Computed values

Task: estimate the PET-OMat-S (machine-learned potential) result for Ca6As3Br2Cl (P31m).
Answer: polycrystalline shear modulus in the Voigt-Reuss-Hill approximation 7.34 GPa, E_Hill 20.45 GPa, maximum zone-centre phonon frequency ω_max of the modelled cell 236.6 1/cm, formation energy referenced to the P3m1 phases of Ca2AsCl and Ca2AsBr 1.934 meV atom⁻¹ and Voigt-Reuss-Hill Poisson ratio ν_VRH 0.392

Task: estimate the MACE-MPA-0 (machine-learned potential) result for monoclinic Nb3Co3Ni5 (Cm).
Answer: polycrystalline shear modulus in the Voigt-Reuss-Hill approximation 97.12 GPa, E_Hill 254.5 GPa, maximum zone-centre phonon frequency ω_max of the modelled cell 240.1 1/cm and formation energy referenced to the C2/m phases of Nb3Co8 and Nb3Ni8 -3.210 meV atom⁻¹